First-principles data

vdW-DF2 run on LaFe2P2 (I4/mmm), at 6 GPa finished: softest optical mode frequency at q = 0 (negative if unstable) = 106.2 1/cm
MACE-MPA-0 (machine-learned potential) run on Ni4GaAlSn2 (Pmmm) finished: softest optical mode frequency at q = 0 (negative if unstable) = -30.68 1/cm
PET-MAD-S 1.6 (machine-learned potential) run on Ge4S3Se (No. 139) finished: softest optical mode frequency at q = 0 (negative if unstable) = -150.2 1/cm
DFT (LDA) run on La3YO (No. 221) finished: softest optical mode frequency at q = 0 (negative if unstable) = 92.01 1/cm
DFT-HSE06 run on KZn2BO3Cl2 (R32), +0.75% biaxial strain in the (0001) plane finished: softest optical mode frequency at q = 0 (negative if unstable) = 47.36 1/cm
r²SCAN+D3(BJ) run on HfSnPt2Se8 (No. 10), under uniaxial strain of -2.4% in the [100] direction finished: softest optical mode frequency at q = 0 (negative if unstable) = -68.54 1/cm
SevenNet-0 (machine-learned potential) run on Hg2SnGeSb4 (No. 82) finished: softest optical mode frequency at q = 0 (negative if unstable) = 26.09 1/cm
DFT-r2SCAN run on VWCuPt (Pmmm) finished: softest optical mode frequency at q = 0 (negative if unstable) = 117.1 1/cm, λ = 1.308, mean free path le of conduction electrons at 300 K = 2.446 nm
DFT-r2SCAN run on Mg4CuGa (No. 97), -1.5% (100) biaxial strain finished: softest optical mode frequency at q = 0 (negative if unstable) = 114.7 1/cm
PET-MAD-S 1.6 (machine-learned potential) run on Cu3Ge (No. 221) finished: softest optical mode frequency at q = 0 (negative if unstable) = 138.3 1/cm
DFT-r2SCAN run on Si3CGe2 (No. 119), under uniaxial strain of -1.2% in the [110] direction finished: softest optical mode frequency at q = 0 (negative if unstable) = 99.59 1/cm
rVV10 run on ZrAuCl6 (No. 2), -1% (010) biaxial strain finished: softest optical mode frequency at q = 0 (negative if unstable) = 54.91 1/cm
DFT-r2SCAN run on FrAgHgS2 (No. 119) finished: softest optical mode frequency at q = 0 (negative if unstable) = 14.11 1/cm
DFT-HSE06 run on Cd3HgSe4 (No. 160) finished: softest optical mode frequency at q = 0 (negative if unstable) = 23.90 1/cm
DFT-r2SCAN run on IrGe (No. 198) finished: softest optical mode frequency at q = 0 (negative if unstable) = 88.54 1/cm
DFT-PBEsol run on 15R-SiC, +1.6% strain along [11-20], no Poisson relaxation finished: softest optical mode frequency at q = 0 (negative if unstable) = 160.3 1/cm